## cubic CaNi₇O₁₂ in Im3̄, neutral Ca vacancy (VCa), Ca-rich limit
r2SCAN+U results
formation energy: 9.6 eV

## orthorhombic lanthanum indate, neutral In vacancy (VIn), In-rich limit
r²SCAN results
formation energy: 8.4 eV

## tetragonal Sr₂CaBN₃ in P4/mmm, neutral B vacancy (VB), B-rich limit
r²SCAN results
formation energy: 5.0 eV

## CuTa2(P2O7)3 in P21/c, neutral O vacancy, site 4e at 0.15 0.49 0.4, O-rich
r²SCAN results
formation energy: 3.6 eV

## antiperovskite La₃AlN in Pm3̄m, neutral N vacancy (VN), N-rich limit
r2SCAN+rVV10 results
formation energy: 4.2 eV

## orthorhombic WPt₆Cu₅ in Cmmm, neutral W vacancy (VW), W-rich limit
r²SCAN results
formation energy: 1.1 eV

## rhombohedral Sc₄S in R3̄m, neutral S vacancy (VS), S-rich limit
r²SCAN results
formation energy: 4.5 eV

## tetragonal Zr₂Si (dizirconium silicide) in I4/mcm, neutral Zr vacancy (VZr), Zr-rich limit
r²SCAN results
formation energy: 4.5 eV

## orthorhombic TiCoP in Pnma, neutral Co vacancy (VCo), Co-rich limit
r²SCAN results
formation energy: 1.5 eV

## monoclinic ordered CuInTe₁.₅S₀.₅ in C2, neutral Cu vacancy (VCu), Cu-rich limit
r2SCAN+rVV10 results
formation energy: 0.2 eV

## Ca2Pd2Ga in C2/c, neutral Ga vacancy, Ga-rich
r²SCAN results
formation energy: 2.4 eV

## tetragonal ordered AgGa₀.₅Al₀.₅Te₂ in I4̄, neutral Te vacancy (VTe), Te-rich limit
r2SCAN+rVV10 results
formation energy: 2.6 eV

## rhombohedral CaAl₂O(BO₃)₂ in R3̄c, neutral B vacancy (VB), B-rich limit
r²SCAN results
formation energy: 10.7 eV

## cubic La₂Ir₂O₇ in Fd3̄m, neutral La vacancy (VLa), La-rich limit
r²SCAN results
formation energy: 8.0 eV

## RuIr3O8 in Immm, neutral Ru vacancy, Ru-rich
r²SCAN results
formation energy: 4.8 eV

## monoclinic LaCuSe₂ in P2₁/c, neutral Se vacancy (VSe), 4e (0.41, 0.11, 0.72), Se-rich environment
r²SCAN results
formation energy: 3.6 eV

## trigonal ordered MoSe₀.₅S₁.₅ in P3m1, neutral Mo vacancy (VMo), 1b site (1/3, 2/3, 0.49), Mo-rich conditions
r2SCAN+rVV10 results
formation energy: 6.7 eV

## orthorhombic CaNb₂O₄ in Pbcm, neutral Ca vacancy (VCa), Ca-rich limit
r²SCAN results
formation energy: 4.2 eV

## orthorhombic Nb₇B₄C₄ in Immm, neutral C vacancy (VC), Wyckoff 4j, x = 0.5, y = 0, z = 0.28, carbon-rich growth
r²SCAN results
formation energy: 1.2 eV

## orthorhombic TiSn₇O₁₆ in Immm, neutral Sn vacancy (VSn), 4i site at (0, 0, 0.25), Sn-rich conditions
r²SCAN results
formation energy: 11.5 eV

## tetragonal CaB₂C₂ in I4/mcm, neutral B vacancy (VB), B-rich limit
r²SCAN results
formation energy: 4.8 eV

## TiCu2P in I41/amd, neutral P vacancy, P-rich
r²SCAN results
formation energy: 3.4 eV

## monoclinic Sc₆AsS₅ in C2/m, neutral Sc vacancy (VSc), Wyckoff 8j, x = 0.25, y = 0.33, z = 0.75, scandium-rich growth
r²SCAN results
formation energy: 1.2 eV

## Ni13In9 in C2/m, neutral In vacancy, site 2b at 0 0.5 0, In-rich
r²SCAN results
remark: ends as Ni on In's site beside a vacancy of Ni
formation energy: 0.7 eV